formula	space group	functional	result
MgSiSb2O8	Amm2	WC	theoretical VBM–CBM gap 1.09 eV
LuFe6Ge6	P6/mmm	PBE	mean atomic volume 13.9 Å³/atom